Calculated properties

KV3F9 in Amm2
functional: r²SCAN+U
E_f: -3.16 eV atom⁻¹